Computed values

formula & functional & ideal work of separation (W_sep) [J/m^2] & smallest cross-interface atomic separation [Å] & interface dipole barrier [eV] \\
\hline
orthorhombic Ca2Ge (011)/zinc-blende AlSb (110) interface & r2SCAN+rVV10 & 1.49 & 2.55 & -2.16 \\